| compound | symmetry | theory | remark | magnetic moment [μB/atom] |
|---|---|---|---|---|
| CeRhZn | No. 62 | r²SCAN | the magnetic order is undecided | 0.27 |